First-principles data

compound & symmetry & case & method & result \\
\hline
tetragonal Rb$_{2}$PbF$_{2}$Cl$_{2}$ & I4/mmm & - & DFT (PBEsol) & Θ$_{D}$ (elastic) 182.1 K \\
MgZrPdGa & F-43m & - & DFT (PBEsol) & minimum optical phonon frequency ω$_{min}$ at the Γ point (imaginary modes negative) 98.89 cm-1; electron-phonon mass enhancement parameter λ 0.522; electron mean free path (EMFP) at room temperature 4.660 nm \\
CuBC4N4 & P-43m & -3% uniaxial strain along [001] & GW (G₀W₀@LDA) & computed E$_{g}$ 5.18 eV \\
orthorhombic LuAgOS & Cmme & - & AM05 & electron band mass 0.82 m_e \\
tetragonal YSc$_{2}$InN & P4/mmm & uniaxial [110] strain of -0.75% & HSE12 & computed E$_{g}$ 0.00 eV \\
Ca3InO & Pm-3m & at 6 GPa & DFT (PBEsol) & cell volume per atom 20.4 Å^3/atom \\
orthorhombic HfTaNbC$_{2}$ & Imm2 & - & DFT (PBEsol) & minimum optical phonon frequency ω$_{min}$ at the Γ point (imaginary modes negative) 125.7 cm-1 \\
monoclinic HfTi$_{2}$GeO$_{8}$ & P2/m & - & hybrid DFT (HSE06) & computed E$_{g}$ 3.43 eV \\
monoclinic K$_{2}$Li$_{2}$PtO$_{4}$ & C2/m & uniaxial [001] strain of -0.5% & MACE-MPA-0 (machine-learned potential) & E$_{strain}$ 0.079 meV/atom; longitudinal stress in uniaxial tension (+) or compression (−) -0.400 GPa \\
tetragonal TiPtNiZn & I-4m2 & uniaxial [100] strain of -2.25% & vdW-DF-cx & average v$_{F}$ 1.668 10⁵ m/s; E$_{strain}$ 1.320 meV/atom; longitudinal stress in uniaxial tension (+) or compression (−) -1.537 GPa \\
cubic Ba$_{2}$AlTaO$_{6}$ & Fm-3m & under 2 GPa pressure & r2SCAN+D3(BJ)-ATM & static k value 21.9 \\
hexagonal La$_{2}$YScO$_{6}$ & P-6m2 & - & DFT (PBEsol) & cell volume per atom 19.3 Å^3/atom \\
gamma-InSe & R3m & at 4 GPa & rev-vdW-DF2 & cell volume per atom 26.8 Å^3/atom \\
orthorhombic Zr$_{4}$LiCu & Cmmm & - & r2SCAN+SOC & DOS within ~0.2 eV of E$_{F}$ 0.576 states/eV per atom \\
tetragonal InGa$_{3}$P$_{2}$Sb$_{2}$ & P-4m2 & -3% equibiaxial strain in (001) & hybrid DFT (HSE06) & minimum optical phonon frequency ω$_{min}$ at the Γ point (imaginary modes negative) 50.49 cm-1 \\
tetragonal MgZn$_{2}$SSe$_{2}$ & I-4m2 & +3% biaxial strain parallel to (100), zero out-of-plane strain & DFT (PBEsol) & computed E$_{g}$ (direct) 1.474 eV \\